Simulation summary

| Compound | Symmetry | Case | Theory | Remark | Result |
|---|---|---|---|---|---|
| Sn5SSe3Te | I4mm | -2% uniaxial strain along [001] | HSE03 | doubtful: the gap is so narrow that the bands may be crossed or inverted | calculated minimum direct band gap 0.145 eV |
| In2Ga3As4Sb | R3m | on the lattice of In2Ga3P4Sb | DFT-HSE06 | - | calculated band-gap energy 0.50 eV |
| InSiP | No. 160 | - | PET-OMat-S (machine-learned potential) | without LO-TO splitting | highest-frequency Γ mode without LO–TO splitting 451 cm⁻¹ |
| Nb₃Si₅C₈ | No. 156 | at 9 GPa | DFT-r2SCAN | - | volume 11.4 Å³ per atom |